- cubic Ba2ZrSnO6 (space group Fm-3m, no. 225): r2SCAN energy of formation -3.10 eV per atom
- trigonal Al2B2N3P (space group P3m1, no. 156): PBE+D3(BJ) energy of formation -0.36 eV per atom
- trigonal Ta2Nb3MoC6 (space group P3m1, no. 156): PBEsol energy of formation -0.54 eV per atom
- orthorhombic In2AlAs3 (space group C222, no. 21): PET-OMAD-S+D3(BJ) (machine-learned potential) energy of formation -0.20 eV per atom
- stannite-type Cu2ZnGeSe4: PBE (remark: doubtful: it includes the strain energy of another functional's geometry) energy of formation -0.35 eV per atom
- orthorhombic In2TeS (space group Fdd2, no. 43): LDA (remark: doubtful: it includes the strain energy of another functional's geometry) energy of formation -0.37 eV per atom
- orthorhombic NaTa3O8 (space group Pmmn, no. 59): PBE (remark: doubtful: it includes the strain energy of another functional's geometry) energy of formation -2.84 eV per atom
- orthorhombic In3P2As (space group Imm2, no. 44): PET-OMat-S (machine-learned potential) energy of formation -0.23 eV per atom